First-principles data

* V4AlInC2 (P-3m1), 2:2 superlattice: LDA average DOS within approximately ±0.4 eV of the Fermi level 0.621 states/eV per atom
* TaNi4Zn (F-43m): HISS average DOS within approximately ±0.4 eV of the Fermi level 0.511 states/eV per atom